Calculated properties

Task: estimate the r2SCAN+U and HSE06 result for rhombohedral B$_{2}$GeMnO$_{6}$ (R$\bar{3}$).
Answer: static dielectric constant 9

Task: estimate the r2SCAN+U result for tetragonal F$_{4}$MgNi (I4$_{1}$md).
Answer: isochoric specific heat at 298 K 0.771 J/(g K)

Task: estimate the r2SCAN+U result for monoclinic AgF$_{6}$NiZn (C2/c).
Answer: rms displacement at 298 K (Ni, a) 0.084 Å, rms displacement at 298 K (Ni, b) 0.087 Å, rms displacement at 298 K (Ni, c) 0.100 Å, rms displacement at 298 K (F, a) 0.111 Å, rms displacement at 298 K (F, b) 0.115 Å and rms displacement at 298 K (F, c) 0.123 Å

Task: estimate the r2SCAN and HSE06 result for tetragonal AsFMnSr (P4/nmm).
Answer: strongest infrared line 231 cm-1, strongest infrared line's intensity 283 km/mol, total infrared intensity 1006 km/mol and highest polar longitudinal frequency 371 cm-1